* In_2/NiAl(110) (clean surface), most favorable adsorption geometry found, cluster unreacted with the surface: RPBE (remark: the same calculation in r2SCAN+rVV10 missed its lab check) binding energy per atom against isolated adatoms (positive if bound) 0.01 eV, energy to detach one atom as an isolated adatom 0.02 eV, binding energy per atom against free atoms (positive if bound) 2.20 eV
* a-GaZnO (Ga:Zn = 5:1), O atom (bonded to 3 Ga at 1.85 to 2.06 Å), sample 4, generated by quenching, no defect introduced: HSE06 on r²SCAN geometries (remark: such values missed their lab check; a learned potential made the glass) quadrupole coupling C_Q of ¹⁷O 5.45 MHz
* zinc-blende GaSb, Hᵢ-Ga_Sb associate, ground-state configuration in each charge state: HSE (remark: not checked against measurements) relaxation volume (charge -1, Fermi level at the valence band top) 2.9 Å³, relaxation volume (charge -1, Fermi level at the conduction band bottom) -21.5 Å³, slope of the formation energy with tensile biaxial strain in the (001) plane (charge -1, Fermi level at the valence band top) -11 meV/%, slope of the formation energy with tensile strain under uniaxial stress along [110] (charge -1, Fermi level at the valence band top, minimum over orientations) -12 meV/%, slope of the formation energy with tensile strain under uniaxial stress along [110] (charge -1, Fermi level at the valence band top, maximum over orientations) 1 meV/%
* bare (111)-oriented aluminum surface, ordered monolayer of the phosphonic acid C10H6F17O3P (R-PO(OH)2 → RPO3H* + ½ H2, R = 1H,1H,2H,2H-perfluorodecyl), 3.63 molecules/nm², 1 per cell: rev-vdW-DF2 (remark: this kind of calculation missed its lab check) monolayer thickness (from the uncoated surface's top atom to the molecules', not counting H) 15.4 Å
* 4H-SiC(0001̄):H (1 ML H on the top C layer) after substitution of 6.1 H nm⁻² by I, 0.98 nm^2 surface supercell: HSE06//r²SCAN+rVV10 (remark: on the hexagonally stacked one of this polytype's two terraces; r2SCAN+rVV10 missed its lab check on level shifts) shift of the vacuum level from the unmodified surface (against the potential deep in the slab) 1.29 eV
* YAG (Y₃Al₅O₁₂) (Ia3̄d, cubic), vanadium substitutional on Y: r²SCAN Bader charge of the V atom (defect charge +2) 2.35 e, Bader charge of the V atom (defect charge +1) 2.18 e, Bader charge of the V atom (defect charge 0) 1.94 e, Bader charge of the V atom (defect charge -1) 1.52 e
* AlN (P6₃mc, hexagonal), O interstitial at a threading edge dislocation, Burgers vector 1/3⟨11-20⟩, line along [0001], glide plane (1-100), core structure: 4 ring, one defect per 10.0 Å of line: r²SCAN distance from O to its nearest atom (in the bulk, charge 0) 1.47 Å, Löwdin charge of O (in the bulk, charge 0) -0.52 e, relaxation volume (in the bulk, charge 0) 9.0 Å³
* zinc-blende InSb, Er incorporated on the In sublattice: HSE (remark: this method missed its lab check) only stable charge 0.00 e
* oxygen-vacancy–fluorine complex near the interface of an amorphous ZrO₂ film on amorphous Al₂O₃, within non-crystalline Al₂O₃, 0.1 Å from interface no. 1: r²SCAN (remark: one site in one model; shallow levels aren't counted) stable charge with the Fermi level at the VBM of amorphous ZrO2 1 e, stable charge with the Fermi level at the CBM of amorphous ZrO2 0.00 e
* gaseous SF4Cl, name: chlorotetrafluorosulfur: binary-encounter-Bethe (BEB) theory on G0W0 levels//ωB97X-D3(BJ) (remark: not checked against measurements) total electron-impact ionization cross section at 100 eV 10.5 Å², total electron-impact ionization cross section at 200 eV 9.22 Å², total electron-impact ionization cross section at 500 eV 5.91 Å², total electron-impact ionization cross section at 1000 eV 3.71 Å²
* a-InGaO (In:Ga = 1:1), O atom (bonded to 2 In and 1 Ga; to 2 In and 2 Ga without the defect; 2.91 Å from the defect) at an O vacancy holding two H (charge +2; as one H on metal and a hydroxyl; the missing O was bonded to 2 In and 2 Ga; nearest metals Ga at 2.0 Å, In at 2.3 Å, Ga at 2.3 Å, In at 3.0 Å and In at 3.3 Å): r²SCAN (remark: not checked against measurements; a learned potential made the glass; without the cell's charged background, about 0.2 eV higher per unit of positive charge; with the core hole its sign may differ) initial-state O 1s binding-energy shift (relative to its element's mean in the defect-free film) -0.12 eV, initial-state O 1s binding-energy shift (relative to the same atom without the defect) -0.21 eV
* F/a-SiO₂ at 4.1 F atoms nm⁻², surface Si atom (bonded to 3 O and F, and to N of the adsorbate; 0.9 Å below the adsorbate-free surface's top heavy atom) beside intact adsorbed Mo(NtBu)2(NMe2)2, adsorbate coverage of 0.69 per nm²: r²SCAN on r²SCAN+rVV10 geometries (remark: one small patch, and a learned potential made the glass; the surface is metastable, as it has a lower form) Bader charge of Si (ground state) 3.22 e, Bader charge of Si (with the core hole, counting its charge) 3.30 e